Simulation summary

When an In atom (neighbours O at 2.07, 2.14, 2.20, 2.24, 2.40 and 2.51 Å; H at 2.13 Å; nearest metal In at 3.21 Å; 2.13 Å from the defect) at interstitial H (charge 0; as H on metal; nearest metals Zn at 1.7 Å, In at 2.1 Å, In at 2.7 Å, In at 3.1 Å and Ga at 3.3 Å) in amorphous InGaZnO$_{4}$ is calculated with DFT (r2SCAN) (remark: a learned potential made the glass; the structure isn't a minimum in HSE06; this method's Ga and In couplings were 30 to 70% too small in two measured radicals; the isotropic part lacks core polarization; this form is never the stable one in HSE06), the isotropic ¹¹⁵In hyperfine coupling is -181 MHz, the principal ¹¹⁵In hyperfine value (smallest in size) is -158 MHz, the principal ¹¹⁵In hyperfine value (middle in size) is -190 MHz and the principal ¹¹⁵In hyperfine value (largest in size) is -195 MHz.